DFT results

Q: What does r2SCAN give for the neutral v_In defect (site 2 of 2) in InGaBAs3 (space group P1) (24-atom cell)?
A: The calculated energy separation between the highest filled and lowest empty states is 0.000 eV.

Q: What does AM05 give for the neutral Te_Zn defect in CdZnTe2 (space group P3m1) (36-atom cell, from the pure elements) (remark: doubtful: it includes the strain energy of another functional's geometry)?
A: The E_f is 2.12 eV.

Task: estimate the optB88-vdW result for a neutral Pt vacancy (next to 6 Se) in Nb2Pt3S8Se2 (space group P-3m1) (45-atom cell) (remark: doubtful: the cells may differ in a second way, such as a distortion that only some of them made, so their differences needn't come from the stated change).
Answer: density of states within about 0.4 eV of the Fermi energy 0.378 states/eV per atom

Q: What does r2SCAN-L give for Sc4Ir2Au (space group R-3m)?
A: The density of states within about 0.4 eV of the Fermi energy is 0.566 states/eV per atom.

Task: estimate the SCAN+rVV10 result for Sr2Mg2GaSn (space group Pmc21) (remark: doubtful: it includes the strain energy of another functional's geometry).
Answer: alloy formation enthalpy from the Pnma parent compounds SrMgSn and SrMgGa 9.028 meV atom⁻¹

Q: What does HSE06+D3 give for InSbSeTe2 (space group R-3m)?
A: The mean atomic volume is 30.1 Å^3/atom.

Q: What does PBEsol+DMFT give for a Sc2Co2Si(100) slab (space group Immm) (3.8 Å film)?
A: The highest long-lived on-site d-electron moment in the paramagnetic (PM) phase is 0.100 μ_B, the maximum instantaneous local moment of a d shell is 1.389 μ_B and the quasi-particle mass in units of the bare band mass is 1.116.

Q: What does HSE06 give for a calcium pyroselenite(001) slab (space group C2/c) (10.7 Å film)?
A: The conduction band minimum below the vacuum level is 2.39 eV.

Q: What does WC give for Co3PdNi3 (space group I4mm)?
A: The total magnetic moment per atom is 1.05 μ_B/atom.

Q: What does r2SCAN give for O substituting for N (next to 6 Ta) in Ta2NbCN2 (space group P3m1) (1 in 8)?
A: The lattice parameter a is 2.973 Å, the unit-cell parameter c is 8.646 Å, the average nearest-neighbor distance at the 6-coordinate dopant site is 2.276 Å and the volume change per atom is 0.173 %.

Task: estimate the r2SCAN+SOC result for a rock salt thorium(IV) carbide(001) slab (space group Fm-3m) (5.3 Å film).
Answer: density of states within about 0.2 eV of the Fermi energy 0.251 states/eV per atom

Task: estimate the r2SCAN result for the Zn_Li defect in h-lithium manganese borate (1 in 6) (remark: not the ground state).
Answer: substitution energy E_sub 4.07 eV